Simulation summary

HgSn$_{15}$S$_{16}$ in Cmc2$_1$, (110) surface plane
functional: r2SCAN+rVV10
surface energy: 0.5 J/m²

CsYbGaSe$_3$ in Cmcm, (010) surface plane
functional: DFT-r2SCAN
surface energy: 0.2 J/m²

trirutile CuTa$_2$O$_6$, (110) surface plane
functional: r2SCAN+U+rVV10
surface energy: 1.3 J/m²

In$_4$Ga$_2$O$_9$ in C2/c, (31$\bar{1}$) surface plane
functional: DFT-r2SCAN
surface energy: 1.2 J/m²

Sc$_2$HfTaOs$_4$ in R$\bar{3}$m, (01$\bar{1}$8) surface plane
functional: DFT-r2SCAN
surface energy: 2.8 J/m²

LaCuSb$_2$ in P4/nmm, (112) surface plane
functional: r2SCAN+rVV10
surface energy: 1.0 J/m²

Ta$_4$V$_3$WSi$_{16}$ in P222, (001) surface plane
functional: DFT-r2SCAN
surface energy: 2.1 J/m²

Ni$_5$PtZn$_2$ in I4/mmm, (001) surface plane
functional: r2SCAN+rVV10
surface energy: 2.3 J/m²

WNiPd in Pmmn, (031) surface plane, spin-unpolarized
functional: DFT-r2SCAN
surface energy: 2.5 J/m²

Y$_3$Cd$_2$Ga$_4$Ge$_2$ in P$\bar{3}$m1, (01$\bar{1}$4) surface plane
functional: DFT-r2SCAN
surface energy: 0.9 J/m²

Hf$_2$Zr$_6$N in P$\bar{3}$m1, (11$\bar{2}$0) surface plane
functional: DFT-r2SCAN
surface energy: 1.9 J/m²

InGa$_3$S$_6$ in Pc, (110) surface plane
functional: r2SCAN+rVV10
surface energy: 0.6 J/m²

Hf$_5$O$_2$N$_5$ in C2/m, (20$\bar{3}$) surface plane
functional: DFT-r2SCAN
surface energy: 1.7 J/m²

Ti$_2$Co$_2$SnTe in I$\bar{4}$2d, (100) surface plane, spin-unpolarized
functional: DFT-r2SCAN
remark: may be polar
surface energy: 2.0 J/m²

CsAgZrTe$_2$S in Cmcm, (010) surface plane
functional: r2SCAN+rVV10
surface energy: 0.4 J/m²

Ba3La4O9 in R3, (01-12) surface
functional: DFT-r2SCAN
remark: perhaps lowered by a distortion
surface energy: 0.7 J/m²

Nb$_3$Te$_2$Br$_4$ in P$\bar{1}$, (010) surface plane
functional: r2SCAN+D4
surface energy: 0.2 J/m²

Hf$_5$Ge$_3$Si in P6$_3$/mcm, (0001) surface plane
functional: DFT-r2SCAN
surface energy: 1.9 J/m²

La$_3$Mg$_3$Ni$_2$Rh in P$\bar{6}$2m, (10$\bar{1}$0) surface plane, spin-unpolarized
functional: DFT-r2SCAN
surface energy: 0.9 J/m²

CuAl in Pnma, (010) surface plane
functional: DFT-r2SCAN
surface energy: 1.2 J/m²

WHg$_7$As$_7$P$_6$ in R3, (0001) surface plane
functional: r2SCAN+rVV10
surface energy: 0.2 J/m²

Ge$_2$TaMoN$_5$ in P$\bar{6}$m2, (0001) surface plane
functional: DFT-r2SCAN
surface energy: 0.0 J/m²

FeB-type YPt in Pnma, (100) surface
functional: DFT-PBEsol
surface energy: 1.5 J/m²

Li$_2$Mg$_2$Hg$_3$Al$_2$S$_9$ in P1, (111) surface plane
functional: r2SCAN+rVV10
surface energy: 0.7 J/m²

LaCoGe in P4/nmm, (001) surface plane
functional: DFT-r2SCAN
surface energy: 0.4 J/m²

CuInSi4P4 in P1, (011) surface
functional: DFT-r2SCAN
remark: may be polar
surface energy: 1.1 J/m²

TaO in Pm$\bar{3}$m, (310) surface plane
functional: DFT-r2SCAN
surface energy: 2.1 J/m²

TaAu$_2$ in I4/mmm, (001) surface plane
functional: DFT-r2SCAN
surface energy: 1.1 J/m²

NaY$_7$Ag$_2$Si$_6$As$_4$ in R3m, (20$\bar{2}$5) surface plane
functional: DFT-r2SCAN
surface energy: 0.9 J/m²

Sc$_2$Rh$_3$Al$_9$ in C2/c, (110) surface plane
functional: DFT-r2SCAN
surface energy: 1.9 J/m²

TbLu$_3$Fe$_4$Si$_8$ in Pm, (121) surface plane, spin-unpolarized
functional: DFT-r2SCAN
surface energy: 1.6 J/m²

La3Si2O in C2/c, (101) surface
functional: DFT-r2SCAN
surface energy: 0.8 J/m²